Computed values

We ran r²SCAN+rVV10 on a free-standing (011) film of 4 cation layers cut from polar orthorhombic (Pca21) HfO2 (polar axis c, bare) (remark: not checked against measurements; includes the effect of the field from its faces' net charge; it may have no barrier to the lower form; only metastable) and found that its excess stress per face along the cell's 5.22 Å edge (positive if tensile) is -1.16 N/m, its excess stress per face perpendicular to the cell's 5.22 Å edge (positive if tensile) is 4.77 N/m and its magnitude of the shear excess stress per face along the cell's 5.22 Å edge is 1.48 N/m.